| crystal | space group | theory | result |
|---|---|---|---|
| Sr<sub>2</sub>NiMoO<sub>6</sub> (strontium nickel molybdate) | Fm-3m | r2SCAN+U | occupation n_3d per Ni atom 8.2; band center ε_3d − E<sub>VBM</sub> of occupied Ni states -2.24 eV; occupation n_4d per Mo atom 3.3; band center ε_4d − E<sub>VBM</sub> of occupied Mo states -4.44 eV; occupation n_2p per O atom 5.1; band center ε_2p − E<sub>VBM</sub> of occupied O states -2.32 eV |
| C<sub>8</sub>H<sub>4</sub>B<sub>2</sub>S<sub>6</sub> | P2<sub>1</sub>/c | r2SCAN+rVV10 | occupation n_2p per C atom 3.1; occupation n_1s per H atom 0.6; band center ε_1s − E<sub>VBM</sub> of occupied H states -7.02 eV; occupation n_2p per B atom 2.3; occupation n_3p per S atom 4.0; band center ε_3p − E<sub>VBM</sub> of occupied S states -3.61 eV |